Compound	Case	Theory	Remark	Electric quadrupole interaction constant C_Q(⁶⁷Zn) [MHz]	Asymmetry η$_{Q}$ of the quadrupole coupling tensor
amorphous InGaZnO$_{4}$ (a-InGaZnO$_{4}$)	Zn atom (neighbours O at 1.95, 1.97 and 2.00 Å; H at 1.63 Å; nearest metal Ga at 2.83 Å; 1.63 Å from the defect) at an O vacancy holding two H (charge 0; as two H on metals; the missing O was bonded to 1 In, 1 Ga and 1 Zn; nearest metals Ga at 1.8 Å, Zn at 2.2 Å, In at 2.3 Å, Zn at 2.8 Å and Ga at 3.6 Å)	HSE06 on r²SCAN geometries	such values missed their lab check; a learned potential made the glass; includes a lasting rearrangement of the glass	17.8	0.47